First-principles data

formula & system & functional & net Bader charge on Zr in the ground state [e] & shift in the QTAIM atomic charge of Zr from its value in the defect-free crystal [e] \\
\hline
monoclinic zirconium dioxide & Te_O, charge 0, on the O site with 3 Zr at 2.05 to 2.16 Å, atom: Zr with 6 O at 2.04 to 2.42 Å and 1 Te at 2.61 Å, 2.6 Å from the defect & r2SCAN & 2.45 & -0.21 \\